| formula | system | method | remark | relaxed depth of the He that stays (below the host's highest atom, negative above it) [Å] | distance from the He that stays to the nearest O atom (after relaxing) [Å] | number of the slab's bonds left broken (between the atoms that remain, after relaxing) |
|---|---|---|---|---|---|---|
| bare monoclinic HfO2(-111) | one impact of a neutral 25 eV He atom, incident along the normal, on a line that passes 0.80 Å from O 1.2 Å below the top and 1.59 Å from Hf 1.2 Å below the top, slab at 0 K | r2SCAN molecular dynamics | not checked against measurements; one trajectory, not a mean | 3.0 | 2.14 | 0.00 |